Calculated properties

With a dielectric-dependent hybrid + SOC, we obtain for K0.5Na0.5NbO3/BiAl0.5Ga0.5O3 on BiAl0.5Ga0.5O3(001) a valence-band offset (first layer minus the second layer) of -0.756 eV, a calculated band gap E_g of the first layer of 3.260 eV and a calculated band gap E_g of the second layer of 3.164 eV. Calculations on the junction between AlGaP (Al fraction 0.3125) and ZnS (substrate: ZnS(110)) with HSE06 + SOC yield a valence-band offset (first layer minus the second layer) of 1.055 eV, a calculated band gap E_g of the first layer of 2.013 eV and a calculated band gap E_g of the second layer of 3.388 eV. Calculations on the junction between LaGa₀.₇₅Lu₀.₂₅O₃ and SrZr₀.₅Ti₀.₅O₃ (substrate: SrTiO₃(001)) with a dielectric-dependent hybrid + SOC yield a valence-band offset (first layer minus the second layer) of 0.543 eV, a calculated band gap E_g of the first layer of 6.095 eV and a calculated band gap E_g of the second layer of 4.705 eV. With HSE06 + SOC, we obtain for the junction between AlGaN (Al fraction 0.3125) and GaN (substrate: Mg₀.₀₆₂₅Zn₀.₉₃₇₅O(0001)) (remark: this method failed a lab check: barrier for holes) a valence-band offset (first layer minus the second layer) of -0.182 eV. With HSE06 + SOC, we obtain for the junction between AlGaAs (Al fraction 0.5) and Ge (substrate: Ge(110)) a valence-band offset (first layer minus the second layer) of -0.913 eV, a calculated band gap E_g of the first layer of 1.941 eV and a calculated band gap E_g of the second layer of 0.716 eV. With a dielectric-dependent hybrid + SOC, we obtain for the junction between La₀.₅Y₀.₅ScO₃ and KTaO₃ (substrate: KTaO₃(001)) a valence-band offset (first layer minus the second layer) of 0.039 eV, a calculated band gap E_g of the first layer of 6.321 eV and a calculated band gap E_g of the second layer of 3.775 eV. With a dielectric-dependent hybrid + SOC, we obtain for the junction between K₀.₅Na₀.₅TaO₃ and YAl₀.₅Sc₀.₅O₃ (substrate: SrTiO₃(001)) a valence-band offset (first layer minus the second layer) of -0.085 eV, a calculated band gap E_g of the first layer of 4.009 eV and a calculated band gap E_g of the second layer of 6.756 eV. With a dielectric-dependent hybrid + SOC, we obtain for the junction between β-(Al₀.₃₇₅Ga₀.₆₂₅)₂O₃ and β-Al₀.₅In₀.₂₅Ga₁.₂₅O₃ (substrate: β-Ga₂O₃(001)) (remark: this method failed a lab check: barrier for holes) a valence-band offset (first layer minus the second layer) of -0.103 eV.